Computed values

1. BN (space group F-43m), vacancy of N next to interstitial H, charge 0, C3v symmetry: DFT (r2SCAN) d(H–B) at the defect 1.104 Å, total spin magnetic moment 0 μB